1. wurtzite AlN [P63mc], Cr on Al's site, in its lowest form at each charge: HSE06 hybrid DFT (remark: not checked against measurements) change in defect formation energy at -1.5% volumetric strain under hydrostatic deformation, charge state 0 56 meV, change in defect formation energy at +1.5% volumetric strain under hydrostatic deformation, charge state 0 -54 meV, formation enthalpy change of the defect in charge state 0 with -2% equibiaxial strain in the (001) plane 194 meV, formation enthalpy change of the defect in charge state 0 with +2% equibiaxial strain in the (001) plane -217 meV, E_form(ε = -1%) − E_form(ε = 0), uniaxial σ ∥ [100], q = 0, lowest-energy orientation 12 meV, E_form(ε = +1%) − E_form(ε = 0), uniaxial σ ∥ [100], q = 0, lowest-energy orientation -66 meV
2. RuSi (ruthenium monosilicide) [Pm-3m], carbon diffusing interstitially, at the highest-energy saddle point for 3D diffusion, C coordinated by 3 Si and 2 Ru: r2SCAN meta-GGA (remark: rough, from a coarse k-mesh) relaxation volume 12.9 Å^3
3. amorphous HfO2 with 6.7 OH per 100 Å² of surface, reaction O-H* + Hf(NEtMe)4 → O-Hf(NEtMe)3* + HNEtMe (Hf(NEtMe)4 = tetrakis(ethylmethylamido)hafnium) at a full inhibitor layer of acetylacetone (enol) (bound by Hacac + OH* → C5H7O2* + H2O; 3.3 per nm²), less one molecule per cell,, 1.19 nm² periodic slab, gas held at 10 Pa: transition-state theory on ωB97M-V//r2SCAN+rVV10 (remark: not checked against measurements; crowded by its periodic images; one patch of a glass that a learned potential made; with estimated vibrations) Arrhenius activation energy for reaction from the adsorbed state (250 °C) 1.50 eV, log10[k(250 °C)/s⁻¹] for the adsorbed precursor state reacting -6.5
4. C15 ScAl2 [Fd-3m], single-crystalline, (110) top surface, I ∥ [1-10], specularity parameter p = 0 at all surfaces: r2SCAN + a Boltzmann size-effect model (remark: not checked against measurements; its bulk resistivity comes from a calculation that missed its lab check) square-wire resistivity at 295 K and 5 nm linewidth 41.9 uOhm cm, square-wire resistivity at 295 K and 10 nm linewidth 28.9 uOhm cm, square-wire resistivity at 295 K and 20 nm linewidth 22.2 uOhm cm
5. Hf(N(CH3)2)Cp adsorbed on Si-terminated HfSi(210) (axes b < c < a): r2SCAN+rVV10//rev-vdW-DF2 (remark: the same calculation in rev-vdW-DF2 missed its lab check) formation energy relative to Hf(s), CH4(g), NH3(g) and H2(g) 5.08 eV
6. Ge–O bond cleavage in GeF3-OSiH3 (a cluster model of SiGe oxide) by HF and H3O⁺ in aqueous solution, associative mechanism, 3 additional explicit waters, preformed etchant complex at 1 mol/L: ωB97M-V/C-PCM//B3LYP-D4 (remark: this method missed its lab check; rough, as its top isn't a saddle) Gibbs free energy barrier at 25 °C (largest rise from the reactants or any preceding minimum) 54.8 kJ/mol, log10(k_Eyring/s⁻¹) per bond at 25 °C with 1 mol/L pre-associated etchant 3.2
7. amorphous Ga-Zn-O with Ga:Zn = 1:5, O atom (neighbours Ga at 1.84 Å (which has 3 O), Zn at 1.92 Å (4 O), Zn at 1.96 Å (4 O); 2.9 Å from the defect) at an O vacancy (charge +1; the missing O was bonded to 1 Ga and 2 Zn; nearest metals Ga at 1.8 Å, Zn at 1.9 Å, Zn at 2.6 Å, Zn at 2.8 Å and Zn at 2.9 Å): LAK on r2SCAN geometries (remark: a learned potential made the glass; this form is never the stable one in HSE06) atomic s spin population ρs in the PAW sphere 0.005 electrons, p spin population ρp inside the atom's PAW sphere 0.060 electrons
8. cyclo[CH(Si)CHCHCHCH] adsorbed on Sc/Si-terminated ScSi(010) (axes c < a < b): rev-vdW-DF2 (remark: some starts fell apart, so it may be short-lived) net atoms-in-molecules (AIM) charge of the adsorbate -0.96 e, work-function difference between the surface with and without the adsorbate, one adsorbate per 1.16 nm² 0.15 eV, upper end of the adsorbate's harmonic vibrational spectrum 3111 cm⁻¹
9. the reaction SiH3OCH3* → CH3O* + SiH3* on Si-terminated NbSi2(10-12): harmonic transition-state theory on optB88-vdW//rev-vdW-DF2 (remark: the same calculation in rev-vdW-DF2 missed its lab check on barriers; the barrier may be too low, as DFT didn't follow the whole path) log10 of the forward rate constant in s⁻¹ at 200 °C 11.2, log10 of the forward rate constant in s⁻¹ at 300 °C 11.6, log10 of the forward rate constant in s⁻¹ at 400 °C 11.8, log10 of the backward rate constant in site⁻¹ s⁻¹ at 300 °C and unit coverages 5.5, reactive sticking coefficient at 300 °C (log10) 0.0
10. detachment of CH2CHCH2 from surface-bound Co(CH2CHCH2), with both CH2CHCH2 and Co staying adsorbed, on Co/Si-terminated CoSi(100): harmonic transition-state theory on r2SCAN+rVV10//rev-vdW-DF2 (remark: the same calculation in rev-vdW-DF2 missed its lab check on barriers; the energy of spin polarization is rev-vdW-DF2's; may be too high, as its change with spin is borrowed; DFT didn't follow the whole path; the slab's lower magnetic state isn't used) log10 of the forward rate constant in s⁻¹ at 200 °C -3.2, log10 of the forward rate constant in s⁻¹ at 300 °C -0.5, log10 of the forward rate constant in s⁻¹ at 400 °C 1.5, log10 of the backward rate constant in site⁻¹ s⁻¹ at 300 °C and unit coverages 6.5
11. Ge–H bond cleavage in GeF3-H by F⁻ in aqueous solution, 3 additional explicit water molecules, 1 M etchant, associative mechanism: LC-ωPBE-D3(BJ)/SMD//B3LYP-D4 (remark: this method missed its lab check; ωB97M-V's barriers for Ge and SiGe are far above those from measured etch rates) Gibbs free energy of activation ΔG‡ at 25 °C for the greatest climb from the reactants or any previously reached minimum (whether or not on the path) 93.4 kJ/mol, log10 k (Eyring, per bond, k in s⁻¹, 25 °C, 1 M etchant) -3.6
12. gas-phase dissociative electron attachment e⁻ + VO(OMe)3 → V(OMe)3 + O⁻: ωB97M-V//ωB97X-D3(BJ) (remark: not checked against measurements) thermodynamic threshold (T = 0 K) 4.34 eV
13. an intermediate of the gas-phase protolysis IrF6 + HI → IrF5I + HF, quartet, whose only reacting bonds are the old Ir-F and the new H-F: ωB97X-D3(BJ) separation of the hydrogen and fluorine atoms between which the reaction forms a bond 1.00 angstrom, MBO(H–F) for the bond formed during the reaction 0.74
14. cyclo[C(O)CH2CHCHCHCHCH2CH](ads) + O(ads) → cyclo[C(O)CH2CHCHCHCHCHCH](ads) + OH(ads) on Cu(111): harmonic transition-state theory on RPBE//rev-vdW-DF2 log₁₀(k1/s⁻¹), forward step, per site with θ = 1 for each adsorbed reactant, T = 200 °C 9.5, log₁₀(k1/s⁻¹), forward step, per site with θ = 1 for each adsorbed reactant, T = 300 °C 10.1, log₁₀(k1/s⁻¹), forward step, per site with θ = 1 for each adsorbed reactant, T = 400 °C 10.5, log10 of the backward rate constant in site⁻¹ s⁻¹ at 300 °C and unit coverages 5.7
15. amorphous phase of InGaZnO4 (3 K/ps quench), Zn atom (bonded to 4 O; 3.07 Å from the defect) at interstitial H (charge -1; as a hydroxyl; nearest metals Ga at 2.4 Å, In at 2.6 Å, Ga at 2.7 Å, Ga at 2.9 Å and Zn at 3.1 Å): r2SCAN meta-GGA (remark: such values missed their lab check; a learned potential made the glass; metals trap two of the electrons, and in HSE06 such forms are almost never as stable as charge +1) QCC C_Q for Zn-67 16.1 MHz, asymmetry parameter η of the electric field gradient tensor 0.67
16. gas-phase reaction HfEt(OMe)3 → HfEt(OMe)2 + OMe: CCSD(T)//PBE0-D3(BJ) (remark: not checked against measurements) bond dissociation enthalpy, ΔH_298 527.3 kJ/mol
17. Cu2SrSi2 [I4/mmm]: LAK (remark: not checked against measurements) total Fermi surface area, summed over both spins 24.3 Å⁻², average carrier speed at the Fermi level 8.56 ×10⁵ m/s, g(EF), electronic density of states per atom at the Fermi level 0.309 states/(eV atom)
18. the gas-phase dissociative electron attachment e⁻ + Ni(OH)(Me-amd) → Ni(OH) + Me-amd⁻, Me-amd: N,N'-dimethylacetamidinato: ωB97M-V//ωB97X-D3(BJ) (remark: not checked against measurements) thermodynamic threshold (T = 0 K) 1.95 eV
19. rutile magnesium fluoride, silicon substituting for fluorine: HSE06 hybrid DFT shortest Si–F bond length, q = +3 1.68 angstrom, Si dopant offset from the lattice site at q = +3 1.40 angstrom, shortest Si–F bond length, q = +2 1.74 angstrom, Si dopant offset from the lattice site at q = +2 1.14 angstrom, shortest Si–F bond length, q = +1 1.83 angstrom, Si dopant offset from the lattice site at q = +1 1.06 angstrom
20. a (001) superlattice of anatase TiO2 and ZrO2, 2 and 2 cation planes in turn, stress-free, space group P21/m, the ideal anatase cell's axes a ≤ b: GGA-PBEsol (remark: the same calculation in PBEsol on the r2SCAN+rVV10 structure missed its lab check) ε∞ along a 5.45, b-axis optical permittivity 5.25, ε∞ (E ∥ c) 5.07
21. amorphous Al2O3 with 7.2 OH per nm², full inhibitor layer of tris(dimethylamino)(methyl)silane (bound by SiMe(NMe2)3 + H* → SiC5H15N2* + C2H7N), 1.11 nm² cell, 1.8 molecules per nm²: r2SCAN+rVV10 (remark: one patch of a glass that a learned potential made; the full layer is bonded otherwise than a lone molecule; the slab has a lower form) mean d(Si-O) of the bonds to the surface 1.61 angstrom, average Bader partial charge of the largest surface-bound fragment of a molecule 0.86 e, change in cell dipole moment relative to the uninhibited surface, positive with the positive end outward 0.23 e Å
22. free pair of neutral magnesium and zinc atoms, lowest state found, E(AB) − E(A) − E(B): scalar-relativistic PBE0 (remark: not checked against measurements) pair potential V(r) at r = 0.5 Å 716.0 eV, pair potential V(r) at r = 0.6 Å 415.7 eV, pair potential V(r) at r = 0.7 Å 254.4 eV, pair potential V(r) at r = 0.8 Å 153.7 eV, pair potential V(r) at r = 0.9 Å 93.43 eV, pair potential V(r) at r = 1 Å 58.75 eV
23. H-terminated Si(110) except at the reaction site, reaction SiH2Cl2(g) → SiHCl2* + H* (dissociative adsorption; SiHCl2 goes to the Ge atom and H to the Si atom) at two bonded surface atoms (bare Si and bare Ge), slab model with a 1.25 nm² lateral cell: r2SCAN+rVV10 bond distance of the new Si-Ge bond in the product state 2.40 angstrom, bond distance of the new H-Si bond in the product state 1.49 angstrom
24. a Si dangling bond (backed by two Si and one O) near the interface of Hf0.5Zr0.5O2/SiO2 on Si(001), 0.6 Å into the Si from interface 1, the upper (001) face of Si against SiO2: HSE06 hybrid DFT (remark: one site in one model; shallow levels aren't counted) equilibrium charge state at EF = E_VBM of Si 1 e, q at EF = E_CBM of Si 0.00 e
25. gaseous SnMe3(NHtBu), name: (tert-butylamido)trimethyltin: ωB97X-D3(BJ) center-to-ligand Sn-C separation 2.130 angstrom, r(Sn-N) 2.031 angstrom, smallest carbon–tin–carbon angle 110 °, widest C–Sn–C angle 111 °, smallest C–Sn–N bond angle 103 °, maximum C–Sn–N valence angle 114 °
26. intact N2 molecule in the interstitial space of amorphous In–Ga–Zn oxide (In/Ga/Zn = 2/2/1), site next to a void, relaxing at q = 0 to an N2 molecule with one N–In bond of 2.61 Å and no metal bond on the other N, Fermi level at the CBM, referenced to gas-phase N2: HSE06 hybrid DFT (remark: a learned potential made the glass; not checked against measurements; without dispersion; one site in one model) formation energy in charge state 0 1.84 eV
27. SiO2 on Si(110), O atom (bonded to 1 H at 0.99 Å and 2 Si at 1.74 to 1.88 Å; bonded to the added H; 1.0 Å into the amorphous SiO2 from the interface) at interstitial H (charge +1; 1.3 Å into the amorphous SiO2 from the interface) in a stack: PBEsol ΔSCF on HSE06 geometries (remark: atoms' shifts narrowly missed their lab check; one small model of the interface) EB − ⟨EB⟩ for O 1s (average taken inside the amorphous SiO2 without the defect) 1.85 eV, O 1s binding energy shift due to initial-state effects, relative to the line averaged over the interior of the amorphous SiO2 before the defect is introduced 2.80 eV, O 1s final-state shift, referenced to the mean peak position in the interior of the pristine amorphous SiO2 -0.95 eV
28. β-Si3N4(0001) precovered with 6.0 F nm⁻² and 6.0 NH nm⁻², with a further 2.7 HF nm⁻² adsorbed, periodic surface cell, 1.50 nm² in area: r2SCAN+rVV10 (remark: a rebuilt layer, which a real surface needn't reach; from a provisional projection) average N-Si back-bond ICOHP before surface modification (bonds that stay intact, surface N that receives 1 added H) -8.19 eV, final-state average ICOHP of the unbroken back bonds to Si of surface N atoms having 1 added H neighbors -8.79 eV
29. amorphous multicomponent oxide with In, Ga and Zn cations in a mole ratio of 2:1:1, In atom (neighbours O at 2.05, 2.12, 2.16, 2.19 and 2.23 Å; H at 2.02 Å; nearest metal Zn at 3.01 Å; 2.02 Å from the defect) at interstitial H (charge 0; as H on metal; nearest metals Zn at 1.8 Å, Zn at 1.9 Å, In at 2.0 Å, Zn at 2.4 Å and Ga at 3.2 Å): LAK on r2SCAN geometries (remark: a learned potential made the glass; the isotropic part lacks core polarization; this form is never the stable one in HSE06) isotropic part of the ¹¹⁵In hyperfine tensor -111 MHz, A_min(¹¹⁵In) (hyperfine principal value of smallest magnitude) -81.0 MHz, principal value of A(¹¹⁵In) with the second-largest magnitude -125 MHz, principal value of A(¹¹⁵In) with the largest magnitude -128 MHz
30. clean TiN(100), reaction BuCN → C5H8N* + H* (by C-H scission, on the surface's metal atoms; BuCN = pentanenitrile), 1.16 nm² periodic slab, gas held at 10 Pa: transition-state theory on rev-vdW-DF2//r2SCAN+rVV10 (remark: this method missed its lab check on sticking probabilities) Arrhenius activation energy for reaction from the adsorbed state (250 °C) 1.26 eV, log10[k(250 °C)/s⁻¹] for the adsorbed precursor state reacting 0.5, common logarithm of the rate coefficient for the reverse process (per second) at 250 °C 3.1, log10 γ (γ = reaction probability per collision) at 250 °C -9.1
31. Ga–H bond cleavage on electron attachment to gas-phase GaH giving H⁻ and neutral Ga: B2GP-PLYP-D3(BJ)//ωB97X-D3(BJ) (remark: not checked against measurements) thermodynamic threshold (T = 0 K) 2.21 eV
32. the gas-phase ligand exchange Ga(C2H5)3 + SiH2Cl2 → Ga(C2H5)2Cl + SiH2ClCH2CH3: transition-state theory with Eckart tunneling on ωB97M-V//ωB97X-D3(BJ) (remark: not checked against measurements) log10(k∞/cm³ molecule⁻¹ s⁻¹) at 100 °C -27.5, log10(k∞/cm³ molecule⁻¹ s⁻¹) at 200 °C -25.0, log10(k∞/cm³ molecule⁻¹ s⁻¹) at 300 °C -23.3, log10(k∞/cm³ molecule⁻¹ s⁻¹) at 400 °C -22.1